Calculated properties

LAK + Landauer transport run on Ni at the (101̄2)[12̄10] symmetric tilt grain boundary in hcp Ru, substitutional (Ru replaced), solute loading 1.46 atoms per nm² (remark: the same calculation in r2SCAN missed its lab check on pure metals' clean boundaries; may not be converged) finished: impurity-induced excess boundary resistance (resistance × area) = -0.025 fΩ m², resistance-area product = 0.525 fΩ m², average electron reflection coefficient = 47.9 %, specific Landauer conductance (per unit area) = 0.9115 ×10¹⁵ S/m²
transition-state theory on r2SCAN+rVV10 run on clean (110) surface of tungsten, reaction [C2H3O2]* + Zr(NMe2)4 → NMe2* + [C2H3O2]Zr(NMe2)3* (Zr(NMe2)4 = tetrakis(dimethylamido)zirconium) at a full inhibitor layer of acetic acid (bound by AcOH → C2H3O2* + ½ H2; 7.4 per nm²), less one molecule per cell,, cell footprint 1.48 nm², gas pressure set to 10 Pa (remark: not checked against measurements; from a constrained structure, not a true saddle; with estimated vibrations) finished: log10 of the frequency factor for reaction of the adsorbed molecule in s⁻¹ at 250 °C = 8.0, decadic logarithm of the rate coefficient in s⁻¹ for reaction out of the adsorbed state at 250 °C = -37.6
ωB97M-V//ωB97X-D3(BJ) run on gas-phase dissociation PhSH⁺ → Ph + SH⁺, parent molecule: benzenethiol (remark: not checked against measurements) finished: reaction energy for dissociation at 0 K = 5.94 eV
PBE0-D3(BJ)//ωB97X-D3(BJ) run on gas-phase dissociation RuCpCl(CO) → RuCpCl + CO (remark: not checked against measurements) finished: bond dissociation energy (BDE) at 0 K = 1.66 eV
PBE0-D3(BJ)//ωB97X-D3(BJ) run on the gas-phase ion-pair formation e⁻ + SiHF2I → SiF2I⁺ + H⁻ + e⁻ (remark: not checked against measurements) finished: thermochemical onset at 0 K = 11.39 eV
DFT (r2SCAN) run on excess Mg atom in non-crystalline SiO₂, defect charge 0, energetically preferred site of each cell, arithmetic mean over cells (remark: a learned potential made the glass) finished: electrons lost by Mg according to Bader charge analysis = 1.77 e, net magnetic moment (spin) = 0 μ_B
dielectric-dependent range-separated hybrid r2SCAN run on Mo on Hf's site in free-standing monolayer 1T-HfS2 finished: ground-state charge for electron chemical potential at midgap = -1 e, most positive stable charge state = 2 e, q_min (stable charge states) = -1 e
DFT (r2SCAN) run on a-InZnO (In:Zn = 1:5), In atom (bonded to 5 O; 3.21 Å from the defect) at interstitial H (charge -1; as a hydroxyl; nearest metals Zn at 2.3 Å, Zn at 2.3 Å, Zn at 2.6 Å, Zn at 2.7 Å and Zn at 2.9 Å) (remark: not checked against measurements; a learned potential made the glass; it may ionize in a larger cell; metals trap two of the electrons, and in HSE06 such forms are almost never as stable as charge +1; without the cell's charged background, about 0.2 eV higher per unit of positive charge; with the core hole its sign may differ) finished: In 1s binding energy shift in the initial-state approximation, relative to the In mean in the pristine film = -0.48 eV, initial-state In 1s core-level binding energy shift relative to the same atom in the defect-free structure = 0.09 eV
harmonic transition-state theory on optB88-vdW//rev-vdW-DF2 run on HCOOH* dissociation to HCOO* and H* on the PhEt-covered Mo(110) surface (1.7 PhEt/nm²), 1.75 nm² cell, PhEt: ethylbenzene (remark: the same calculation in rev-vdW-DF2 missed its lab check on clean surfaces' barriers; the search may have missed a lower arrangement of the layer; any barrier to entering the layer is left out) finished: log10 of the unblocked reaction probability per gas-surface encounter at 300 °C (no blocking by the layer) = 0.0
r2SCAN on r2SCAN+rVV10 geometries run on bare Ge(100), with buckled dimers (p(2×2)), reacted B2H6 (rearranged), coverage 0.78 per nm² (remark: other products may be lower) finished: ΔE_vac (adsorbate-covered minus adsorbate-free surface) = 0.32 eV
PBE0-D3(BJ)//ωB97X-D3(BJ) run on gaseous Si(OSiH3), name: (siloxo)silicon (remark: not checked against measurements) finished: IE_v = 6.84 eV, adiabatic IE = 6.37 eV, vertical electron affinity = 0.65 eV, adiabatic electron affinity Eea = 0.87 eV, negative-ion vertical detachment energy = 1.09 eV
a mean-field microkinetic model on RPBE//rev-vdW-DF2 (worse than guessing on published processes) run on CoSi thermal ALD with alternating Co(CO)₃(NO) and SiH₄ pulses, Co(CO)₃(NO) first, on CoSi(100) with mixed Co–Si termination, doses: 10 Pa for 2 s then 100 Pa for 10 s, with 5 s purges (remark: this model missed its lab check; growth from the precursor alone may be false; the model has no sink for the precursor's carbon, so any that stays limits growth; saturation is unsure, as dense layers rebuild the surface; no growth of CoSi, with solid Si3N4 favoured; that may be false, as this functional puts deposition too far uphill; not yet steady) finished: net areal density of Co atoms added per cycle at 100 °C = 0.034 atoms/nm², net areal density of Si atoms added per cycle at 100 °C = 0.068 atoms/nm²
HSE06-D3(BJ)//r2SCAN+rVV10 run on silicon (100) surface in the 2×1 reconstruction with one hydrogen atom at each end of every dimer, etch step (*Si)2(*SiH)SiF + HF(g) → (*Si)(*SiH)SiF2 + *SiH (HF breaking the Si-Si back bond; biaxially strained by +2%), 1.23 nm² surface cell (remark: not checked against measurements) finished: adsorption energy E_ads before reaction (negative = exothermic) = -0.33 eV, product energy minus the sum of the isolated reactant energies = -0.74 eV
DFT (r2SCAN) run on CuAu-I ordered InGaAs₂, phosphorus diffusing interstitially, an ordered alloy, path: the lowest for long-range travel within one plane, charge +1 (remark: a rival form or path lies close; not checked against measurements) finished: energy barrier to migration with the cell volume changed hydrostatically by -1.5% = 0.818 eV, energy barrier to migration with the cell volume changed hydrostatically by +1.5% = 0.865 eV, migration barrier Em (ε_biaxial = -2%, (001) plane) = 0.652 eV, migration barrier Em (ε_biaxial = +2%, (001) plane) = 1.052 eV, lowest migration barrier over all orientations with uniaxial stress along tetragonal [100] giving -1% strain = 0.791 eV, lowest migration barrier over all orientations with uniaxial stress along tetragonal [100] giving +1% strain = 0.892 eV
DFT-PBEsol run on polar o-ZrO₂ with 6.25% of the cations replaced by Ce, film orientation (001), biaxial strain 0%, one Zr₃₀Ce₂O₆₄ SQS, switching path: uniform, via tetragonal (remark: the same calculation in r2SCAN+rVV10 missed its lab check; real films switch at far lower fields) finished: Ec,int from the path's maximum slope, forward direction = 8.4 MV/cm, backward-switching intrinsic Ec, from the steepest gradient of the energy–polarization path = 8.2 MV/cm
rev-vdW-DF2 run on single As-for-Si substitution 3.1 Å beneath the terminating Ni layer of δ-Ni₂Si(100), b < a < c setting (remark: run without spin, though it may be magnetic) finished: As height above the topmost atoms of the clean surface = -3.04 Å, As displacement from the ideal lattice site = 0.04 Å, nearest-neighbor As–Ni distance = 2.34 Å, atoms-in-molecules (AIM) charge of arsenic = -0.05 e, Δr_max (host atoms) = 0.14 Å
ωB97M-V//ωB97X-D3(BJ) run on gaseous YCp3, name: tris(cyclopentadienyl)yttrium (remark: not checked against measurements) finished: IE_v = 7.30 eV, adiabatic IE = 7.17 eV, vertical electron affinity = 0.05 eV
ωB97M-V/C-PCM//B3LYP-D4 run on formation of Si(OSiH₃)₃(OP(O)(OH)₂) and H₂ from H₃PO₄ and SiH(OSiH₃)₃ in water, 1 M in pure H2O, no dissociation, no explicit solvent waters (remark: checked against only a few measurements) finished: free energy of reaction ΔGr (T = 25 °C) = -82.4 kJ mol⁻¹
r2SCAN + Boltzmann transport with a constant mean free path run on Ba3Ir4Ge16 (I4/mmm), r2SCAN structure (remark: this method missed its lab check; the bands' parts of the mean Hall coefficient nearly cancel, so unequal scattering could change even its sign) finished: Hall carrier density at 295 K from the absolute value of the average Hall coefficient = 6.33 ×10²² cm⁻³, Hall mobility per nanometre of carrier mean free path (T = 295 K) = 0.405 cm² V⁻¹ s⁻¹
r2SCAN-D4//PBE0-D3(BJ) run on gas-phase reaction MoOCl3 + H2 → Mo(O)HCl2 + HCl (remark: not checked against measurements) finished: ΔH‡ (298 K), one step, relative to separated reactants = 101.5 kJ mol⁻¹
hybrid DFT (HSE06) run on oxygen vacancy in 2:1:3 amorphous In-Ga-Zn oxide (In:Ga:Zn cation ratio), averaged over sites, EF = CBM, ½O₂ reference (remark: a learned potential made the glass; not checked against measurements) finished: energy required to form the defect in charge state +2 = 2.85 eV
harmonic transition-state theory on optB88-vdW//rev-vdW-DF2 run on the reaction Al(N(CH3)2)2(Cp)* → Al(N(CH3)2)(Cp)* + N(CH3)2* on Al/Ir-terminated IrAl(110) (remark: the same calculation in rev-vdW-DF2 missed its lab check on barriers) finished: log10 of the forward rate constant in s⁻¹ at 200 °C = 1.5, log10 of the forward rate constant in s⁻¹ at 300 °C = 3.6, log10 of the forward rate constant in s⁻¹ at 400 °C = 5.1, log10 of the reverse rate constant in s⁻¹ at 300 °C, per site at unit coverages = 3.7, log₁₀ of the surface reaction probability per collision from the gas phase at 300 °C = 0.0
r2SCAN + T-matrix run on zinc-blende InP (F-43m), interstitial Si, charge +2 (remark: not checked against measurements; the defect's scattering is probably a little low; a weak resonance can come from the cell's size) finished: ν_res for phonon scattering = 3.1 THz
DFT (r2SCAN) run on face-centred cubic Rh(111) contact with a 4-atomic-layer hexagonal close-packed Ti(0001) interlayer, bottom-up layer order, 16:13:16 surface meshes in the common cell, largest strain 1%, in-plane misorientation of close-packed rows 14° between layers 1 and 2 and 14° between layers 2 and 3, crystal axes of the two leads aligned (remark: this method missed its lab check; an idealized interface) finished: Dupré work of adhesion of the Ti/upper Rh interface = 5.43 J m-2
RPBE at r2SCAN's lattice run on alpha-Al₂O₃, oxygen vacancy neighboring carbon incorporated on the aluminum sublattice (V(O)–C(Al)), charge +3, C1 symmetry, local vibrational mode: the highest of 3 (remark: its lab check passed, but had no case like this) finished: ν_harm = 1462 1/cm
DFT (r2SCAN) run on amorphous InGaZnO4 of low density (5.53 g/cm³), O atom (bonded to 2 In and 1 Ga; to 2 In and 2 Ga without the defect; 3.01 Å from the defect) at interstitial H (charge -1; as a hydroxyl; nearest metals Ga at 2.3 Å, Ga at 2.4 Å, Ga at 3.0 Å, Ga at 3.0 Å and Ga at 3.1 Å) (remark: not checked against measurements; a learned potential made the glass; metals trap two of the electrons, and in HSE06 such forms are almost never as stable as charge +1; includes a lasting rearrangement of the glass; without the cell's charged background, about 0.2 eV higher per unit of positive charge; with the core hole its sign may differ) finished: O 1s binding energy shift in the initial-state approximation, relative to the O mean in the pristine film = 0.40 eV, initial-state O 1s core-level binding energy shift relative to the same atom in the defect-free structure = 0.16 eV
CCSD(T)//ωB97X-D3(BJ) run on gas-phase dissociative electron attachment e⁻ + SiMe2I2 → SiMeI2 + CH3⁻ (remark: not checked against measurements) finished: thermochemical onset at 0 K = 3.71 eV
DFT (r2SCAN) run on bixbyite In₂O₃ (Ia3̄), silver incorporated on the indium sublattice (Ag(In)), charge +2, on the In site with 6 O at 2.18 Å, atom: O with 1 Ag at 2.04 Å and 3 In at 2.21 to 2.29 Å, 2.0 Å from the defect finished: O Bader charge q (ground state) = -1.06 e
DFT (LDA) run on an uncharged 180° domain wall in an SnS-type monolayer of SnS, at +4% strain along the armchair axis with the other axis held, started between two rows, two walls per 6 cells (remark: not checked against measurements; the wall may be at a saddle, and functionals differ widely) finished: DW energy EDW (negative if the striped state is preferred) = 16.87 meV/Å, polar displacement ratio u_max/u0 (peak between walls over uniform layer) = 0.23
HSE06 on r2SCAN geometries run on amorphous InGaZnO_x (In/Ga/Zn molar ratio 4/2/3), O atom (neighbours Zn at 1.94 Å (which has 5 O), In at 2.08 Å (6 O), In at 2.13 Å (4 O); 2.72 Å from the defect) at an O vacancy holding one H (charge -1; as H on metal; the missing O was bonded to 2 In and 2 Zn; nearest metals In at 2.1 Å, Zn at 2.2 Å, Zn at 2.3 Å, In at 2.4 Å and In at 2.8 Å) (remark: such values missed their lab check; a learned potential made the glass; it may ionize in a larger cell; metals trap two of the electrons, and in HSE06 such forms are almost never as stable as charge +1) finished: C_Q(¹⁷O) = 4.42 MHz, quadrupolar asymmetry = 0.80
r2SCAN+rVV10 run on amorphous-phase HfO₂, reaction Hf-O + NH3 → Hf-NH2 + H-O of one molecule with one Hf-O bond, minimum encountered when sampling such bonds (remark: barely checked against measurements; a learned potential made the glass; probably about 0.2 eV too low, to judge by coupled cluster on molecules; the search is unsure in glasses with a metal; the attacked bond doesn't fully break) finished: barrier height ΔE‡ relative to the infinitely separated molecule and glass = 0.02 eV
ωB97X-D3(BJ) run on transition state of the gas-phase protolysis NiCp2 + HCl → NiCpCl + CpH, along the triplet reaction path finished: absolute value of the imaginary frequency = 234 1/cm, Hirshfeld fragment charge (first reactant) = 0.01 e, net unpaired spin population on the atoms from the first reactant = 1.94